First-principles data

r2SCAN meta-GGA gives Sr$_{3}$In$_{2}$O$_{6}$ (space group R-3c, #167) a bulk modulus K of 103 GPa.